{"compound": "clean (10-10) surface of AlN", "system": "surface N atom (bonded to H and 3 Al; level with the adsorbate-free surface's top heavy atom) beside reacted AsH3 (split into AsH2 (on Al) and H (on N)), surface coverage 1.08 nm⁻²", "method": "HSE06 ΔSCF on r²SCAN+rVV10 geometries", "remark": "its lab check passed, but had no case like this; other products may be lower", "N 1s core ionization energy (relative to the vacuum level of the surface with no adsorbate, calibrated using one experimental peak) [eV]": 402.82, "EB(N 1s) − EB(substrate N 1s) [eV]": 1.70}
{"compound": "a shorted capacitor of wurtzite Al0.67Sc0.33N (0001) between Mo(110) electrodes", "system": "8 cation planes thick, ordered alloy with zigzag chains of the rarer cation, bcc Mo strained to fit the film, abrupt single-domain model, with Al in place of all the outermost cations at its top interface", "method": "RPBE on r²SCAN+rVV10 geometries", "remark": "not checked against measurements", "change in mean electron barrier of both interfaces on polarization reversal (Pup − P_down) [eV]": -0.07, "energy of the up-polarized state relative to the down-polarized state [J/m²]": 0.04}
{"compound": "RuCl2(CO)3 adsorbed on Ru(0001) precovered with 3.9 Cl per nm²", "system": "1.02 nm² cell", "method": "r²SCAN+rVV10//rev-vdW-DF2", "remark": "the same calculation in rev-vdW-DF2 missed its lab check on clean surfaces; the layer rearranges into a higher form than its reference, and a lower one may exist", "Ead (negative = bound) [eV]": -4.49}
{"compound": "the aqueous equilibrium [Cd(C2H8N2)(H2O)4]²⁺ ⇌ [Cd(C2H8N2)(OH)(H2O)3]⁺ + H⁺", "system": "ligand, in any protonation state: ethylenediamine", "method": "ωB97M-V/SMD//B3LYP-D4 with 12 explicit outer waters", "remark": "this method missed its lab check; the method's mean absolute error on like measurements is 1.6 log units", "pK_a at 25 °C": 8.8, "standard Gibbs energy of reaction (ΔrG°) at 25 °C [kJ/mol]": 50.5}
{"compound": "clean InSb (110) facet", "system": "reaction In(CH3)3(g) → In(CH3)2* + CH3* (dissociative adsorption; In(CH3)2 goes to the Sb atom and CH3 to the In atom) at two bonded surface atoms (bare In and bare Sb), lateral cell area of 1.80 nm²", "method": "r²SCAN+rVV10", "zero-point correction to E_ads before reaction [eV]": 0.05, "ΔZPE of reaction (separated reactants → product) [eV]": 0.04}
{"compound": "HfO2/SiO2 (IL)/Si(001)", "system": "Si atom (bonded to 1 H at 1.49 Å, 2 O at 1.63 Å and 1 Si at 2.44 Å; bonded to the added H; 0.5 Å into the amorphous SiO2 from the Si/SiO2 interface at the channel's upper face) at interstitial H (charge 0; spin moment 1 μB; 1.4 Å into the amorphous SiO2 from the Si/SiO2 interface at the channel's upper face) in a stack", "method": "DFT-HSE06", "remark": "one small model of the interface", "net charge on Si from ground-state IAO population analysis [e]": 1.15}
{"compound": "clean (100) surface of TiN", "system": "one impact of a neutral 25 eV O atom, incident along the normal, aimed at a point 0.1 Å from the highest Ti atom, on a line that passes 0.10 Å from Ti 0.2 Å below the top and 0.10 Å from N 2.2 Å below the top, slab at 0 K, at the moment of the greatest force on the projectile", "method": "DFT-r2SCAN", "remark": "not checked against measurements; the pseudopotentials make the closest collision's repulsion too high; one trajectory, not a mean", "potential energy U, with U = 0 for the slab at rest and the projectile infinitely far away [eV]": 20.14}
{"compound": "free-standing (110) slab of tetragonal (P42/nmc) HfO2 with 6 cation layers", "system": "indices for (a, b, c) = (3.6, 3.6, 5.2) Å, 1 NH3(ads) per 26 Å² on each side", "method": "one-shot HSE06 on r²SCAN+rVV10 orbitals and geometries", "remark": "not checked against measurements; it may have no barrier to the lower form; the bare film was held to its symmetry; only metastable", "[E(slab + n NH3) − E(bare slab) − n E(NH3)]/n [eV]": -1.057}
{"compound": "Si0.5Ge0.5(100)-(2×1), with one F on each dimer atom", "system": "etch step (*Si)GeF3 + *Ge-F → *Si + *Ge + GeF4(g) (GeF4 leaving, with a neighbour's F; once the site has reacted with 2 F2), at the Ge that starts bonded to F at 1.70, F at 1.76, F at 1.76, F at 2.27 and Si at 2.37 Å, whose 2.37 Å bond breaks, 1.22 nm² cell", "method": "rev-vdW-DF2//r²SCAN+rVV10", "remark": "r2SCAN+rVV10 missed its lab check on barriers; a higher saddle may lie on the way; may include the relief of strain in an etched pit; one random arrangement of the alloy; the saddle covers only a later part of the step; the saddle covers only part of the step", "reverse activation barrier with respect to the adsorbed final state [eV]": 0.54}
{"compound": "the reaction Ti(N(CH3)2)2Cl2* → Ti(N(CH3)2)2Cl* + Cl* on Al-terminated Al3Ti(110) precovered with 2.9 CH3CH(CH2)CH3 per nm²", "system": "1.4 nm² cell", "method": "r²SCAN+rVV10//rev-vdW-DF2", "remark": "the same calculation in rev-vdW-DF2 missed its lab check on clean surfaces' barriers; the barrier may be too high, as the path starts above the reactants' lowest state; the layer rearranges into a higher form than its reference, and a lower one may exist; the search may have missed a lower arrangement of the layer", "transition-state level on the energy profile, with the gas-phase reactant as zero [eV]": -0.60, "ΔETS relative to the clean surface (gas-phase reference for both) [eV]": 1.20}
{"compound": "single Cl atom bound to the Si-terminated tetragonal WSi2(112) slab already carrying 12.1 O adatoms per nm²", "system": "lateral cell area: 1.24 nm²", "method": "optB88-vdW//rev-vdW-DF2", "remark": "the same calculation in rev-vdW-DF2 missed its lab check on clean surfaces; the surface itself rearranges; the layer rearranges into a higher form than its reference, and a lower one may exist; may include a further rebuilding of the surface", "Ead (negative = bound) [eV]": -3.51, "adsorption energy difference from the bare surface (positive if weaker) [eV]": 0.29}
{"compound": "a single Mg adatom at a B step (with a triangular microfacet) of Mg(0001)", "method": "transition-state theory on r²SCAN+rVV10", "remark": "this method missed its lab check on barriers; only a scale, as the barrier is under 3 kT", "hopping rate per path for step descent at 250 °C [s⁻¹]": 1.1e+11, "hopping rate per path for step descent at 400 °C [s⁻¹]": 2.2e+11}